First-principles data

non-crystalline In-Zn oxide of metal composition In:Zn = 1:3, O atom (bonded to 1 In and 3 Zn at 1.93 to 2.26 Å), defect-free, quenched sample 1 by LAK on r²SCAN geometries (remark: such values missed their lab check; a learned potential made the glass) → quadrupole coupling C_Q of ¹⁷O 3.00 MHz
4H-SiC [P63mc], Ge on Si's site next to interstitial H, 4H polytype, charge 0, spin 1/2, on the quasi-cubic site of Si, about Cs symmetry, nucleus: Si with 4 C at 1.89 to 1.91 Å and 1 H at 1.93 Å, 1.93 Å from the atom with the most spin by r²SCAN on HSE06 geometries (remark: this charge is never the stable one) → net spin on the atom (in its Voronoi cell) 0.013 electrons
C₂H₆ on the bare GaN(10-10) surface, coverage 1.01 per nm², intact by r²SCAN+rVV10 → net Bader charge on the adsorbate 0.01 e, vacuum level shift on adsorption -0.43 eV
h-BN [P63/mmc], interstitial H, at the measured lattice, charge 0, spin 1/2, about C3v symmetry, nucleus: N with 3 B at 1.45 Å, 2.0 Å from the atom with the most spin by HSE06 (remark: this charge is never the stable one) → net p spin on the atom (in its PAW sphere) 0.057 electrons
anatase titania, Al-F pair (Al_Ti–F_O), charge 0, atom: F with 1 Al at 1.91 Å, 2 Ti at 2.09 to 2.26 Å and 1 O at 2.42 Å, part of the defect by HSE06 ΔSCF on r²SCAN geometries (remark: such values missed their lab check, which had only other elements) → core-level F 1s binding-energy shift (relative to F on O's site at charge +1) -0.10 eV
prereaction complex for gas-phase formation of PtH(CH₃)₂(OH) from Pt(CH₃)₂ and H₂O by oxidative addition (OA), singlet by ωB97M-V//ωB97X-D3(BJ) (remark: not checked against measurements) → enthalpy at 298 K relative to the separated reactants -54.0 kJ/mol
ZrO₂ (polar orthorhombic, No. 29) doped with La and Ta on 3.12% and 3.12% of the cation sites respectively, stress-free, one quasi-random Zr30LaTaO64 cell, lowest unconstrained path found for polarization reversal in 32 formula units by r²SCAN+rVV10 → volume per cation site (at the transition state) 34.24 Å³, computed band gap (at the transition state) 4.41 eV
conversion of the ring species cyclo[C(CHCH₂)CHCHCHCH]* to cyclo[C(CHCH)CHCHCHCH]* with release of H* onto Rh(111) by r²SCAN+rVV10//rev-vdW-DF2 (remark: the same calculation in rev-vdW-DF2 missed its lab check; the slab's lower magnetic state isn't used) → activation barrier from the adsorbed reactant 0.51 eV
amorphous In-Ga-Zn oxide (In:Ga:Zn = 2:1:2), O atom (bonded to 2 In, 1 Ga and 1 Zn; 2.58 Å from the defect) at an O vacancy holding two H (charge 0; as two H on metals; the missing O was bonded to 1 In, 1 Ga and 2 Zn; nearest metals Zn at 2.0 Å, Zn at 2.0 Å, Ga at 2.5 Å, In at 2.8 Å and Zn at 3.1 Å) by LAK on r²SCAN geometries (remark: such values missed their lab check; a learned potential made the glass; includes a lasting rearrangement of the glass) → quadrupole coupling C_Q of ¹⁷O 2.69 MHz
silicon-I, Sb-C pair (Sb_Si–Cᵢ), charge +1, atom: C with 3 Si at 1.73 to 1.81 Å, part of the defect by PBEsol ΔSCF on r²SCAN geometries (remark: such values missed their lab check; one k-point can split like atoms by about 0.3 eV) → core-level C 1s binding-energy shift (relative to C on Si's site at charge 0) -2.01 eV
a-InGaZnO (In:Ga:Zn = 3:1:2), Ga atom (bonded to 5 O; 3.80 Å from the defect) at an O vacancy (charge +2; the missing O was bonded to 1 In, 1 Ga and 2 Zn; nearest metals Zn at 2.6 Å, Zn at 2.9 Å, Ga at 3.1 Å, In at 3.1 Å and In at 3.4 Å) by r2SCAN (remark: not checked against measurements; a learned potential made the glass; includes a lasting rearrangement of the glass; without the cell's charged background, about 0.2 eV higher per unit of positive charge; with the core hole its sign may differ) → initial-state Ga 1s binding-energy shift (relative to its element's mean in the defect-free film) -0.08 eV, initial-state Ga 1s binding-energy shift (relative to the same atom without the defect) -0.27 eV
gas-phase reaction W(CO)5(CNMe) → W(CO)5 + CNMe, CNMe: methyl isocyanide by ωB97M-V//PBE0-D3(BJ) (remark: this method missed its lab check) → bond dissociation enthalpy at 298 K 202.0 kJ/mol, Gibbs energy of reaction at 298 K and 1 bar 156 kJ/mol, Gibbs energy of reaction at 500 K and 1 bar 121 kJ/mol, Gibbs energy of reaction at 700 K and 1 bar 87 kJ/mol